Simulation summary

cesium aluminum titanium oxide (CsAlTiO₄) (space group Imm2, #44); DFT (r2SCAN); magnetization M: 0.00 μB per atom
LiDyPb (space group F-43m); DFT (r2SCAN); volume per atom: 24.0 Å3/atom
calcium vanadium oxide (Ca₂VO₄) (space group P4₂/ncm, #138); hybrid DFT (HSE06); enthalpy of formation: -2.93 eV atom⁻¹
CsLi₂Bi intermetallic (space group Fm3̄m, #225); r2SCAN+rVV10; magnetization M: 0.00 μB per atom